Computed values

Ba2AuBi in Fm-3m, (321) surface | r²SCAN | surface energy: 0.50 J/m2